formula	symmetry	case	theory	result
zinc-blende InP	-	sheared by +3.6% between the [110] and [001] axes	DFT-r2SCAN	lowest ω_opt(Γ) (< 0 if imaginary) 292.0 cm⁻¹
hexagonal Li3P	P63/mmc	-	DFT-PBEsol	lowest ω_opt(Γ) (< 0 if imaginary) 132.3 cm⁻¹; ε∞ (isotropic average) 7.009
BN	-	2D sheet, +1.6% equibiaxial in-plane strain	DFT-PBEsol	lowest ω_opt(Γ) (< 0 if imaginary) 805.3 cm⁻¹
InScN₂	P3m1, No. 156	-	DFT-PBEsol	lowest ω_opt(Γ) (< 0 if imaginary) 121.6 cm⁻¹; ε∞ (isotropic average) 6.930
OsGe	P2₁3, No. 198	cell parameters taken from OsSi	PET-MAD-S 1.6 (machine-learned potential)	lowest ω_opt(Γ) (< 0 if imaginary) 91.78 cm⁻¹
HoFe₂Sn₂	I4/mmm, No. 139	-	PET-OMat-S (machine-learned potential)	lowest ω_opt(Γ) (< 0 if imaginary) -30.98 cm⁻¹
ZnCl₂	-	2D sheet	revPBE+D3(BJ)	lowest ω_opt(Γ) (< 0 if imaginary) 119.0 cm⁻¹
BaPd₂PSb	P4mm, No. 99	-	PET-MAD-S 1.6 (machine-learned potential)	lowest ω_opt(Γ) (< 0 if imaginary) 78.04 cm⁻¹
BiAs3Se2Te4	-	sheet, on the lattice of BiSb3Se2Te4	DFT-PBE	lowest ω_opt(Γ) (< 0 if imaginary) -68.23 cm⁻¹
Hg₃SiTe	Pmmm, No. 47	-	MACE-MPA-0 (machine-learned potential)	lowest ω_opt(Γ) (< 0 if imaginary) 19.41 cm⁻¹
cubic SrTiO3	Pm-3m	-	PET-OMAD-S (machine-learned potential)	lowest ω_opt(Γ) (< 0 if imaginary) -61.03 cm⁻¹
anatase HfO₂	-	-	DFT-PBE	lowest ω_opt(Γ) (< 0 if imaginary) 114.5 cm⁻¹
spinel Y₂CdS₄	-	-	DFT-r2SCAN	lowest ω_opt(Γ) (< 0 if imaginary) 60.63 cm⁻¹; ε∞ (isotropic average) 5.523; direction-averaged n(0) 2.350; Δn (ne − no) 0.000
hcp Ru	-	at a pressure of 4 GPa	EAM (force field)	lowest ω_opt(Γ) (< 0 if imaginary) 151.6 cm⁻¹
BaLa₂Cu₂O₆	I4/mmm, No. 139	-	SevenNet-0 (machine-learned potential)	lowest ω_opt(Γ) (< 0 if imaginary) -40.54 cm⁻¹
PdPtSbPb	P3m1, No. 156	-	PET-OMAD-S (machine-learned potential)	lowest ω_opt(Γ) (< 0 if imaginary) 79.88 cm⁻¹